Within r²SCAN, La$_{12}$Ni$_{6}$Au in #204 is found to have a bulk modulus B$_{0}$ of 42 GPa.
Sr$_{2}$Sc$_{2}$O$_{5}$ in #12 was studied in r2SCAN+rVV10, where its volume equals 14.5 Å^3/atom.
Within r²SCAN, the (105) face of YIrGe$_{2}$ in #71 is found to have a work function φ of 4.21 eV.
Within r²SCAN, the (110) face of SrCu$_{2}$Al$_{3}$ in #63 is found to have a molecular H$_{2}$O adsorption energy (DFT, r2SCAN) of -0.89 eV.